Calculated properties

DFT (r2SCAN) run on CoHf₂Sc (Pnma) finished: formation energy = -0.12 eV per atom
r2SCAN shifted to the HSE06 gap run on TaCuBi₂O₆ (P2₁/c) finished: index of refraction at 27° to the a-axis for a wavelength of 589 nm = 2.49, n_b(589 nm) = 2.50, refractive index at 589 nm at 55° to the c axis = 2.60
r2SCAN+rVV10 run on Pt₃MnBa₂Sb₄ (P4̄m2) finished: formation energy = -0.86 eV per atom
DFT (r2SCAN) run on Sr2Cu2Ga (C2/c) finished: reflectance at 450 nm = 56 %, reflectance at 550 nm = 64 %, reflectance at 633 nm = 65 %, reflectance at 650 nm = 65 %
DFT (r2SCAN) run on ScHfCo2 (P4/mmm) finished: formation energy = -0.39 eV per atom
DFT (r2SCAN) run on HfNiSi (F-43m) finished: formation energy = -0.85 eV per atom
DFT (r2SCAN) run on Y₃GdO₆ (C2), 155Gd nuclear gamma resonance (NGR) spectrum finished: average Mössbauer isomer shift (IS) referenced to a source in a matrix of SmPd₃ = 0.48 mm/s
r2SCAN+rVV10 run on SnBeCu₂Te₄ (I4̄) finished: shear modulus G = 27.5 GPa, modulus of elasticity in tension = 71.0 GPa, Poisson coefficient = 0.29, crystallographic density D_x = 5.96 g/cm³, bulk modulus B = 56.6 GPa, universal elastic anisotropy (A_U) = 0.63
DFT (r2SCAN) run on AlCa₂O₃F (P4/nmm) finished: mean Bader charge on calcium atoms = 1.60 e, mean Bader charge on aluminum atoms = 2.58 e, mean Bader charge on oxygen atoms = -1.63 e, mean Bader charge on fluorine atoms = -0.88 e
DFT (r2SCAN) run on Hf₂FeLaN₄ (Cmcm) finished: mean atomic volume = 12.7 A^3/atom
DFT (r2SCAN) run on AuV₄GeC₂ (P6̄m2) (remark: metallic, and in good metals electrons carry most of the heat) finished: B/G = 2.30, longitudinal elastic wave velocity (v_l) = 6.10 km/s, transverse wave speed c_T = 3.20 km/s, v_m = 3.58 km/s, Debye characteristic temperature = 464 K, amorphous limit of the lattice thermal conductivity = 1.3 W/(m K)
r2SCAN+rVV10 run on K2BeTe2 (Ibam) finished: avg. Bader vol. (K) = 23.1 Å^3, avg. Bader vol. (Be) = 3.3 Å^3, avg. Bader vol. (Te) = 56.0 Å^3
r2SCAN+rVV10 run on La4RhPTe2 (P2/m) finished: color coordinate L* = 66, a* (CIELAB colour) = 0.00, CIE 1976 b* coordinate = -1, CIELAB chroma C* = 1
DFT (r2SCAN) run on Ag2AuZn7 (Cm) finished: product of resistivity and electron mean free path along the least favourable axis = 12.1 ×10⁻¹⁶ Ω m²
r2SCAN + SOC run on ZnRbSbBr₆ (P312) finished: spin splitting of the valence band = 75 meV, spin splitting of the conduction band = 370 meV
r2SCAN+U+rVV10 run on CaInVCl6 (P312) finished: formation energy = -1.75 eV per atom
DFT (r2SCAN) run on Bi₂Pd₄Zr₃Sb₂ (I4̄2m) finished: pressure coefficient of the band gap dE_g/dP = 12.1 meV/GPa, computed dE_g/d ln V = -1.28 eV, computed direct band gap deformation potential ∂E_g,dir/∂ln V = -1.01 eV, bulk modulus B = 106 GPa
DFT (r2SCAN) run on Zn₁₁Zr₃ (Immm) finished: computed VBM–CBM gap = 0.00 eV
r2SCAN+U run on La4Cu3MoO12 (P21/m) finished: EFG tensor eigenvalue V_zz for Mo = -8.30 ×10²¹ V/m², electric field gradient asymmetry η at the molybdenum nucleus = 0.14, size of the Mo NMR quadrupolar coupling C_Q = 4.41 MHz, highest Mo NQR frequency = 1.32 MHz
DFT (r2SCAN) run on Pd₄TiHf₂Sb₄ (I4̄2m) finished: NN Ti–Pd separation = 2.60 angstrom, NN Pd–Sb separation = 2.68 angstrom, NN Hf–Pd separation = 2.69 angstrom
r2SCAN+U+rVV10 run on SnMnGeCl₆ (P3̄1c) finished: energy separation to the next valence band of the same spin = 0.53 eV
DFT (r2SCAN) run on ScYCSe (P6₃mc) finished: bulk modulus = 112 GPa
r2SCAN+rVV10 run on C₆H₆AsBrO₃ (P2₁/c) finished: EFG tensor eigenvalue V_zz for As = -10.7 ×10²¹ V/m², electric field gradient asymmetry η at the arsenic nucleus = 0.62, size of the As NMR quadrupolar coupling C_Q = 80.8 MHz, highest As NQR frequency = 42.9 MHz, EFG tensor eigenvalue V_zz for Br = 73.9 ×10²¹ V/m², electric field gradient asymmetry η at the bromine nucleus = 0.12
r2SCAN+rVV10 run on CuS₂O₈ (C2/m) finished: energy above the hull (EAH) = 146 meV per atom, cohesive energy per atom = 4.00 eV per atom, crystallographic density D_x = 3.07 g/cm³